Calculated properties

Within PBEsol, orthorhombic MoW2O9 (space group Cmmm) (+3% (100) biaxial strain) is found to have a longest center-to-vertex distance in the O coordination polyhedron of 1.953 Å and a lattice strain Δd/d0 of the (100) planes of -0.841 %. Within PBEsol, monoclinic TaBi2SbO8 (space group Cm) (+0.75% (010) biaxial strain) is found to have a longest center-to-vertex distance in the O coordination polyhedron of 2.389 Å and a lattice strain Δd/d0 of the (010) planes of -0.187 %.